formula; symmetry; theory; result
tetragonal BaNiRuP2; #119; DFT (r2SCAN); "distance between the nearest nickel and phosphorus atoms 2.29 angstrom; distance between the nearest ruthenium and phosphorus atoms 2.29 angstrom; distance between the nearest barium and phosphorus atoms 3.37 angstrom"
triclinic C20H20CdN2O8; #2; r2SCAN+rVV10; "distance between the nearest hydrogen and oxygen atoms 0.98 angstrom; distance between the nearest hydrogen and carbon atoms 1.08 angstrom; distance between the nearest carbon and oxygen atoms 1.24 angstrom; distance between the nearest nitrogen and carbon atoms 1.34 angstrom; minimum C–C interatomic distance 1.38 angstrom; distance between the nearest cadmium and oxygen atoms 2.30 angstrom"
orthorhombic Sc2Rh5Sb; #55; DFT (r2SCAN); "distance between the nearest rhodium and antimony atoms 2.65 angstrom; distance between the nearest scandium and rhodium atoms 2.68 angstrom"
Zr4Rh12P; Im-3m; DFT (r2SCAN); "distance between the nearest rhodium and phosphorus atoms 2.19 angstrom; minimum Rh–Rh interatomic distance 2.71 angstrom; distance between the nearest zirconium and rhodium atoms 2.84 angstrom"
tetragonal FeCo2Pt9; #123; DFT (r2SCAN); "distance between the nearest cobalt and platinum atoms 2.73 angstrom; distance between the nearest iron and platinum atoms 2.74 angstrom; minimum Pt–Pt interatomic distance 2.74 angstrom"
Sr2Zn4Sn3Ge; P-4m2; DFT (r2SCAN); "distance between the nearest zinc and tin atoms 2.63 angstrom; distance between the nearest zinc and germanium atoms 2.71 angstrom; distance between the nearest strontium and tin atoms 3.49 angstrom"
monoclinic dithionitronium hexafluoroarsenate ((NS2)(AsF6)); #12; r2SCAN+rVV10; "distance between the nearest nitrogen and sulfur atoms 1.49 angstrom; distance between the nearest arsenic and fluorine atoms 1.74 angstrom"
Zr2NbSe4; C2/m; DFT (r2SCAN); "distance between the nearest niobium and selenium atoms 2.65 angstrom; distance between the nearest zirconium and selenium atoms 2.68 angstrom"
monoclinic magnesium antimonide (Mg3Sb2); #12; r2SCAN+rVV10; distance between the nearest magnesium and antimony atoms 2.74 angstrom
tetragonal Ba5Sr4; #139; DFT (r2SCAN); "minimum Sr–Sr interatomic distance 4.23 angstrom; minimum Ba–Ba interatomic distance 4.25 angstrom"
orthorhombic Na2PtTe2; #36; r2SCAN+rVV10; "distance between the nearest platinum and tellurium atoms 2.64 angstrom; distance between the nearest sodium and tellurium atoms 3.10 angstrom"
orthorhombic Mg2FeCoGe2; #72; DFT (r2SCAN); "distance between the nearest cobalt and germanium atoms 2.43 angstrom; distance between the nearest iron and germanium atoms 2.45 angstrom; distance between the nearest magnesium and germanium atoms 2.76 angstrom"
Sr5Al4; C2/m; DFT (r2SCAN); "minimum Al–Al interatomic distance 2.62 angstrom; distance between the nearest strontium and aluminum atoms 3.40 angstrom"
KBaCuH4; P21/m; DFT (r2SCAN); "distance between the nearest copper and hydrogen atoms 1.61 angstrom; distance between the nearest barium and hydrogen atoms 2.69 angstrom; distance between the nearest potassium and hydrogen atoms 2.83 angstrom"
rhombohedral CsRb2Au3P2; #166; r2SCAN+rVV10; "distance between the nearest gold and phosphorus atoms 2.40 angstrom; distance between the nearest rubidium and phosphorus atoms 3.39 angstrom; distance between the nearest cesium and gold atoms 3.82 angstrom"
rhombohedral Y2Ru3Pd; #166; DFT (r2SCAN); "minimum Ru–Ru interatomic distance 2.61 angstrom; distance between the nearest ruthenium and palladium atoms 2.73 angstrom; distance between the nearest yttrium and ruthenium atoms 3.08 angstrom"